Simulation summary

When the P_Te defect in rhombohedral NiTe (nickel monotelluride) [R3m] (1 in every 15 substituted) is calculated with GGA-PBEsol, the ΔE_sub is -0.02 eV. We ran r2SCAN meta-GGA on the Pb_Co defect in fct CoPt (1 in every 16 substituted) (remark: doubtful) and found that its net μ_spin per cell is 36.37 μ_B.